Zn3SeTeS in No. 9
functional: DFT-r2SCAN
Voigt–Reuss–Hill shear modulus: 29.98 GPa
Young's modulus (Voigt–Reuss–Hill average): 77.59 GPa
max. Γ phonon freq. (computed cell): 299.8 cm-1
mixing enthalpy with respect to Cc Zn3SeTe2 and Cc Zn3SeS2: 21.96 meV/atom
isotropic Poisson ratio (VRH): 0.294
longitudinal wave velocity of the polycrystalline aggregate: 4.469 km/s

w-AlN, +3.38% shear strain between [0001] and [11-20]
functional: DFT-r2SCAN
strain energy E_s: 4.572 meV/atom
tangential stress: 4.162 GPa